Simulation summary

| formula | symmetry | functional | result |
|---|---|---|---|
| Ba<sub>11</sub>InAs<sub>9</sub> (barium indium arsenide) | Iba2 | r²SCAN+SOC | valence spin splitting 0.00 meV; valence spin splitting coefficient α 0.08 eV Å; conduction spin splitting 7 meV |
| F6K2RbSb | R3 | r²SCAN+SOC | valence spin splitting 1 meV; conduction spin splitting 0.00 meV |
| Na<sub>2</sub>TiO<sub>2</sub>S | C2/c | r²SCAN+SOC | valence spin splitting 0.00 meV; valence spin splitting coefficient α 0.00 eV Å; conduction spin splitting 0.00 meV; conduction spin splitting coefficient α 0.00 eV Å |
| Ba(NH<sub>3</sub>)<sub>2</sub>Se<sub>2</sub> | P-1 | r²SCAN+SOC | valence spin splitting 0.00 meV; valence spin splitting coefficient α 0.00 eV Å; conduction spin splitting 0.00 meV; conduction spin splitting coefficient α 0.00 eV Å |
| ThPaN<sub>3</sub> (thorium protactinium nitride) | Pnma | r²SCAN+SOC | valence spin splitting 0.00 meV; valence spin splitting coefficient α 0.00 eV Å; conduction spin splitting 0.00 meV; conduction spin splitting coefficient α 0.00 eV Å |
| YPSe<sub>3</sub>S | P-1 | r²SCAN+SOC | valence spin splitting 0.00 meV; valence spin splitting coefficient α 0.00 eV Å; conduction spin splitting 0.00 meV; conduction spin splitting coefficient α 0.00 eV Å |
| CsHfCl<sub>5</sub> (cesium hafnium chloride) | Immm | r²SCAN+SOC | valence spin splitting 0.00 meV; valence spin splitting coefficient α 0.00 eV Å; conduction spin splitting 0.00 meV; conduction spin splitting coefficient α 0.00 eV Å |
| cadmium diphosphate (Cd<sub>2</sub>P<sub>2</sub>O<sub>7</sub>) | P-1 | r²SCAN+SOC | valence spin splitting 0.00 meV; valence spin splitting coefficient α 0.00 eV Å; conduction spin splitting 0.00 meV; conduction spin splitting coefficient α 0.00 eV Å |
| Ba<sub>3</sub>Sr<sub>2</sub>CaO<sub>6</sub> (barium strontium calcium oxide) | C2/m | r²SCAN+SOC | valence spin splitting 0.00 meV; valence spin splitting coefficient α 0.00 eV Å; conduction spin splitting 0.00 meV; conduction spin splitting coefficient α 0.00 eV Å |
| K<sub>3</sub>YAc<sub>2</sub>O<sub>6</sub> (potassium yttrium actinium oxide) | C2/m | r²SCAN+SOC | valence spin splitting 0.00 meV; valence spin splitting coefficient α 0.00 eV Å; conduction spin splitting 0.00 meV; conduction spin splitting coefficient α 0.00 eV Å |
| Na<sub>2</sub>ScBr<sub>5</sub> (sodium scandium bromide) | Cmcm | r²SCAN+SOC | valence spin splitting 0.00 meV; valence spin splitting coefficient α 0.00 eV Å; conduction spin splitting 0.00 meV; conduction spin splitting coefficient α 0.00 eV Å |
| C<sub>4</sub>H<sub>11</sub>Br<sub>2</sub>N | Pnma | r²SCAN+SOC | valence spin splitting 0.00 meV; valence spin splitting coefficient α 0.00 eV Å; conduction spin splitting 0.00 meV; conduction spin splitting coefficient α 0.00 eV Å |
| MgCuAs (magnesium copper arsenide) | P4/nmm | r²SCAN+SOC | valence spin splitting 0.00 meV; valence spin splitting coefficient α 0.00 eV Å; conduction spin splitting 0.00 meV; conduction spin splitting coefficient α 0.00 eV Å |
| beta-trilithium tantalate | C2/c | r²SCAN+SOC | valence spin splitting 0.00 meV; valence spin splitting coefficient α 0.00 eV Å; conduction spin splitting 0.00 meV; conduction spin splitting coefficient α 0.00 eV Å |
| TlAgMgF<sub>6</sub> (thallium silver magnesium fluoride) | P4<sub>2</sub>nm | r²SCAN+SOC | valence spin splitting 9 meV; valence spin splitting coefficient α 0.12 eV Å; conduction spin splitting 0.00 meV |
| LuHCl<sub>2</sub> | P6<sub>3</sub>/mmc | r²SCAN+SOC | valence spin splitting 0.00 meV; valence spin splitting coefficient α 0.00 eV Å; conduction spin splitting 0.00 meV; conduction spin splitting coefficient α 0.00 eV Å |
| Tl2PtCl6 | Fm-3m | r²SCAN+SOC | valence spin splitting 0.00 meV; valence spin splitting coefficient α 0.00 eV Å; conduction spin splitting 0.00 meV; conduction spin splitting coefficient α 0.00 eV Å |
| CaAl4O7 | C2/c | r²SCAN+SOC | valence spin splitting 0.00 meV; valence spin splitting coefficient α 0.00 eV Å; conduction spin splitting 0.00 meV; conduction spin splitting coefficient α 0.00 eV Å |
| C<sub>14</sub>H<sub>18</sub>CuIN<sub>4</sub>S<sub>2</sub> | C2/c | r²SCAN+SOC | valence spin splitting 0.00 meV; valence spin splitting coefficient α 0.00 eV Å; conduction spin splitting 0.00 meV; conduction spin splitting coefficient α 0.00 eV Å |
| Tl<sub>2</sub>Ac<sub>2</sub>HfS<sub>6</sub> (thallium actinium hafnium sulfide) | C2/m | r²SCAN+SOC | valence spin splitting 0.00 meV; valence spin splitting coefficient α 0.00 eV Å; conduction spin splitting 0.00 meV; conduction spin splitting coefficient α 0.00 eV Å |
| BeHBr | Cmc2<sub>1</sub> | r²SCAN+SOC | valence spin splitting 11 meV; conduction spin splitting 0.00 meV |
| YCdInCl<sub>6</sub> (yttrium cadmium indium chloride) | P-31c | r²SCAN+SOC | valence spin splitting 0.00 meV; valence spin splitting coefficient α 0.00 eV Å; conduction spin splitting 0.00 meV; conduction spin splitting coefficient α 0.00 eV Å |
| BiAlS<sub>3</sub> (bismuth aluminum sulfide) | Ama2 | r²SCAN+SOC | valence spin splitting 17 meV; conduction spin splitting 32 meV; conduction spin splitting coefficient α 0.48 eV Å |
| calcium nitride fluoride (Ca<sub>2</sub>NF) | Fd-3m | r²SCAN+SOC | valence spin splitting 0.00 meV; valence spin splitting coefficient α 0.00 eV Å; conduction spin splitting 0.00 meV; conduction spin splitting coefficient α 0.00 eV Å |
| Bi2Mo2O7(TeO3)2 | P-1 | r²SCAN+SOC | valence spin splitting 0.00 meV; valence spin splitting coefficient α 0.00 eV Å; conduction spin splitting 0.00 meV; conduction spin splitting coefficient α 0.00 eV Å |
| Hf-Pd-Ga-Bi compound Hf<sub>2</sub>Pd<sub>2</sub>GaBi | I-42d | r²SCAN+SOC | valence spin splitting 12 meV; valence spin splitting coefficient α 0.27 eV Å; conduction spin splitting 12 meV; conduction spin splitting coefficient α 0.29 eV Å |
| C<sub>4</sub>H<sub>6</sub>O<sub>7</sub>Sr | P2<sub>1</sub> | r²SCAN+SOC | valence spin splitting 0.00 meV; conduction spin splitting 0.00 meV |
| NaSrNb<sub>2</sub>O<sub>6</sub>F | I-4m2 | r²SCAN+SOC | valence spin splitting 0.00 meV; conduction spin splitting 0.00 meV |
| CsTlPbS<sub>2</sub> (cesium thallium lead sulfide) | C2/m | r²SCAN+SOC | valence spin splitting 0.00 meV; valence spin splitting coefficient α 0.00 eV Å; conduction spin splitting 0.00 meV; conduction spin splitting coefficient α 0.00 eV Å |
| C<sub>17</sub>H<sub>20</sub>O<sub>2</sub> | P-1 | r²SCAN+SOC | valence spin splitting 0.00 meV; valence spin splitting coefficient α 0.00 eV Å; conduction spin splitting 0.00 meV; conduction spin splitting coefficient α 0.00 eV Å |
| AlAs<sub>3</sub>O<sub>9</sub> | Cc | r²SCAN+SOC | valence spin splitting 1 meV; conduction spin splitting 0.00 meV |
| sulfuryl difluoride (SO<sub>2</sub>F<sub>2</sub>) | P4<sub>1</sub>2<sub>1</sub>2 | r²SCAN+SOC | valence spin splitting 7 meV; valence spin splitting coefficient α 0.07 eV Å; conduction spin splitting 0.00 meV |